| crystal | case | theory | remark | result |
|---|---|---|---|---|
| amorphous SiO2 surface model (OH coverage = 4.1 nm⁻²) | band of the Si-O stretch of OH bonded to Si (mixed with the motion of the slab's own bonds; the lower in wavenumber of 2 such; one mode per cell) at the reacting site before the step O-H* + O-HfI3* → (O)2HfI2* + HI (earlier: HfI4 binds at O-H and loses I as HI), cell area 1.5 nm² | DFT (PBEsol) | one small patch, and a learned potential made the glass | average length of the bonds undergoing the stretching vibration 1.623 Å |
| hydroxylated monoclinic HfO2(-111), with 2.3 terminal OH and 2.3 bridging OH per nm² | band of the C-C stretch of CH bonded to two C and Hf (the lower in wavenumber of 2 such; 2 modes per cell) at the reacting site after the step O-H* + HfCp2Cl2 → O-Hf(C5H5)2Cl* + HCl, 1.3 nm² cell | rev-vdW-DF2 | the product may have lower forms | average length of the bonds undergoing the stretching vibration 1.421 Å |
| hydroxylated (0001) surface of hexagonal La2O3 with 10.0 OH groups per square nanometer | band of the O-H stretch of OH bonded to three La (3 modes per cell) at the reacting site after the step O-H* + MoO2Cl2 → O-MoO2Cl* + HCl, cell area 1.2 nm² | r2SCAN+rVV10 | one of several forms of this termination; the product may have lower forms | average length of the bonds undergoing the stretching vibration 0.963 Å; axial component of the bond's Cartesian interatomic force constant 49.6 eV/Å² |
| (0001) surface of β-Si3N4 bearing 6.0 NH2 and 6.0 NH per square nanometer | band of the antisymmetric Si-N stretch of N bonded to Hf and two Si (one mode per cell) at the reacting site before the step N-H* + N-Hf(NH2)3* → (N)2Hf(NH2)2* + NH3 (earlier: HfCl4 binds at N-H and loses Cl as HCl, then NH3 replaces the grafted group's Cl with NH2, releasing HCl (three times)), cell area 1.5 nm² | r2SCAN+rVV10 | - | average length of the bonds undergoing the stretching vibration 1.696 Å; axial component of the bond's Cartesian interatomic force constant 20.7 eV/Å²; relative contribution of the named vibration to the band 66 % |
| pristine Ru(0001) slab | band of the C-C stretch of CH bonded to two C and Ru (mixed with the bend of CH bonded to two C and Ru; the 3rd highest in wavenumber of 3 such; one mode per cell) at the reacting site before the step C5H5* → C5H4* + H* (earlier: Cp is adsorbed alone), cell area 1.0 nm² | r2SCAN+rVV10 | - | average length of the bonds undergoing the stretching vibration 1.466 Å; axial component of the bond's Cartesian interatomic force constant 21.6 eV/Å²; relative contribution of the named vibration to the band 39 % |
| amorphous InGaZnO4 surface model (OH coverage = 6.9 nm⁻²) | band of the O-H stretch of hydrogen-bonded OH bonded to two Zn (one mode per cell) at the reacting site before the step O-H* + O-AlMe2* → (O)2AlMe* + CH4 (earlier: AlMe3 monomer binds at O-H and loses Me as CH4), cell area 1.2 nm² | r2SCAN+rVV10 | one small patch, and a learned potential made the glass | average length of the bonds undergoing the stretching vibration 0.974 Å; H···O H-bond distance 2.04 Å |
| hydroxylated α-Al2O3(0001) surface with 15.3 bridging OH groups per nm² | band of the O-H stretch of hydrogen-bonded OH bonded to two Al and Ru (the lower in wavenumber of 2 such; one mode per cell) at the reacting site after the step O-H* + RuCp2 → O-Ru(C5H5)* + CpH, cell area 1.4 nm² | DFT (PBEsol) | the product may have lower forms | average length of the bonds undergoing the stretching vibration 0.994 Å |
| bare Ir(111) | band of the C-H stretch of CH3 bonded to C (the lower in wavenumber of 2 such; one mode per cell) at the reacting site after the step Pt(MeCp)Me3 → Pt(MeCp)Me2* + Me*, 1.0 nm² cell | DFT (PBEsol) | other bonds also changed, which the equation doesn't show; the product may have lower forms | average length of the bonds undergoing the stretching vibration 1.132 Å |